formula & space group & theory & remark & result \\
\hline
H10 N6 P2 S1 & #14 & r2SCAN+rVV10 & - & E_hull 0.0 meV per atom; cohesive energy per atom 3.73 eV/atom; volumetric mass density 1.77 g/cm³ \\
Ag1 Ra1 Se3 Yb1 & #63 & r2SCAN+rVV10 & One compound that might be among its lowest competing phases, RaYb2Se4 (structure by analogy, space group Pnma, with 28 atoms in its primitive cell), went uncalculated, so the energy above the hull may be too low & E_hull 0.0 meV per atom \\